Simulation summary

isolated Mo adatom on clean m-WO3(001), no chemical reaction with the support; r²SCAN+rVV10 (remark: this method missed its lab check; an atom lies within the surface; rests on an intact structure that is metastable against reacting with the surface); binding energy against the free atom (positive if bound) 4.58 eV
(2×1)-reconstructed Si(100) surface with each dimer atom capped by a single H, etch step H2O2(g) → H2O (near the surface, with no covalent bond to it) + O (on a further Si and a further Si), with the surface's Si-Si parted (the first reaction of H2O2 near the Si-Si dimer bond of (*Si)2(*SiH)SiH; biaxially strained by -2%), 1.14 nm² slab model; rev-vdW-DF2//r²SCAN+rVV10 (remark: r2SCAN+rVV10 missed its lab check on barriers; another bond may react more easily); activation barrier (from the adsorbed state) 0.56 eV; transition-state energy (relative to the separated reactants) 0.34 eV; reverse barrier 5.40 eV; overall barrier (largest rise from any state to a later one) 0.56 eV
the reaction Mo(CH2CHCH2)Cp(CO)2* + O* → MoCp(CO)2* + CH2CH(CH2)O* on Mo(321) precovered with 10.8 O per nm², 1.67 nm² cell; rev-vdW-DF2 (remark: this method missed its lab check on clean surfaces' barriers; an adsorbed state may be short-lived; it may split as it lands; the barrier may be far too high, as the path may not begin at the reactant's lowest pose; the surface itself rearranges; the program warned about an electronic state; the layer rearranges into a higher form than its reference, and a lower one may exist; the path's real top is probably higher; only an estimate, as no saddle converged; further bonds break past the saddle); activation barrier from the separately adsorbed reactants 4.48 eV
grain-boundary Ta in bcc W, S3 (112)[1-10] symmetric tilt boundary, areal solute density 1/0.74 nm⁻²; PBEsol (remark: the same calculation in r2SCAN missed its lab check); segregation energy from a substitutional site in bulk W (negative if bound) (most stable site) 0.04 eV
baddeleyite (ZrO2), gallium-gallium pair (Ga(Zr)–Ga(Zr)), most stable configuration of each charge state; HSE06 (remark: not checked against measurements); change in formation energy at a hydrostatic volume change of -1.5% (charge -2, Fermi level at the valence band top) -24 meV; change in formation energy at a hydrostatic volume change of +1.5% (charge -2, Fermi level at the valence band top) 54 meV; change in formation energy at -2% biaxial strain in the (001) plane (charge -2, Fermi level at the valence band top) -267 meV; change in formation energy at +2% biaxial strain in the (001) plane (charge -2, Fermi level at the valence band top) 166 meV; change in formation energy at -1% strain under uniaxial stress along [100] (charge -2, Fermi level at the valence band top) 41 meV; change in formation energy at +1% strain under uniaxial stress along [100] (charge -2, Fermi level at the valence band top) -35 meV
amorphous In-Zn-O with In:Zn = 1:2, O atom (bonded to 2 In and 2 Zn; 3.29 Å from the defect) at an O vacancy with one H 2.6 Å away (charge -1; as H on metal; the missing O was bonded to 2 In and 1 Zn; the metals nearest to the vacant site are Zn at 1.7 Å, In at 1.7 Å, In at 1.9 Å, In at 3.2 Å and Zn at 3.7 Å); r2SCAN (remark: not checked against measurements; a learned potential made the glass; metals trap two of the electrons, and in HSE06 such forms are almost never as stable as charge +1; without the cell's charged background, about 0.2 eV higher per unit of positive charge; with the core hole its sign may differ); initial-state O 1s binding-energy shift (relative to its element's mean in the defect-free film) 0.06 eV; initial-state O 1s binding-energy shift (relative to the same atom without the defect) -0.31 eV
bare Cu(100), C atom (in C5H5Mg; bonded to H, 2 C and Mg; one of 5 alike) of reacted MgCp2 (split into C5H5Mg (on Cu) and C5H5 (on Cu)), coverage 0.99 per nm²; PBEsol ΔSCF on r²SCAN+rVV10 geometries (remark: its lab check passed, but had no case like this; other products may be lower; a charge-transfer final state, so the main line may lie higher); core-level C 1s binding energy (from the Fermi level, calibrated to one measured line) 284.50 eV
GaN, gallium-boron pair (Ga(i)–B(Ga)), charge 0, spin 1/2, about Cs symmetry, nucleus: N with 4 Ga at 1.92 to 1.96 Å, 3.92 Å from the atom with the most spin, mean of 2 alike; PBEsol on HSE06 geometries; isotropic ¹⁴N hyperfine coupling a 10.7 MHz; axial ¹⁴N hyperfine coupling b (A∥ = a + 2b) 1.71 MHz; quadrupole coupling eQVzz/h of ¹⁴N -0.51 MHz; net spin on the atom (in its Voronoi cell) 0.035 electrons